Compound & Symmetry & System & Functional & AMSET n-type PF_best/PF_worst at 600 K and the optimal doping for the best axis & Peak n-type ZT at 600 K with an assumed lattice thermal conductivity & Deformation potential Ξ of the conduction band [eV] & Optical dielectric constant (AMSET input) \\
\hline
aluminum monoselenide & No. 194 & temperature: 600, carriers: electrons, doping: 19 & r²SCAN & 1.2 & 0.86 & 2.9 & 5.9 \\
Bi$_2$OSe$_2$ & No. 129 & temperature: 600, carriers: electrons, doping: 19 & r²SCAN & 350.1 & 0.68 & 5.4 & 16.7 \\